DFT results

Calculations on the reaction Ru(C2H5)Cl(CO)3* + H* → RuCl(CO)3* + C2H6* on the Ru(0001) surface with rev-vdW-DF2 (remark: this method missed its lab check; a ligand is bound by another atom than usual) yield a ΔE‡ from the separately adsorbed reactants of 1.18 eV.
Calculations on the reaction RhCl(PF3)2* + BH2* → Rh(PF3)2* + BH2Cl* on Rh(211) with rev-vdW-DF2 (remark: this method missed its lab check; a bond is so stretched that an adsorbate may be little more than its pieces; the barrier may be far too high, as the path may not begin at the reactant's lowest pose; the path may not begin at the reactant's pose; only an estimate, as no saddle converged; further bonds break past the saddle) yield a ΔE‡ from the separately adsorbed reactants of 0.74 eV.
Calculations on the reaction CCHCHCCCH2CC* + O* → CCHCHCCCHCC* + OH* on the Ir(211) surface with optB88-vdW//rev-vdW-DF2 (remark: the same calculation in rev-vdW-DF2 missed its lab check) yield a ΔE‡ from the separately adsorbed reactants of 1.89 eV.
With optB88-vdW//rev-vdW-DF2, we obtain for the reaction Mo(PhEt)2* + O* → Mo(cyclo[C(CHCH3)CHCHCHCHCH])(PhEt)* + OH* on Mo(321) (PhEt: ethylbenzene) (remark: the same calculation in rev-vdW-DF2 missed its lab check; the barrier may be too low, as DFT didn't follow the whole path) a ΔE‡ from the separately adsorbed reactants of 1.40 eV.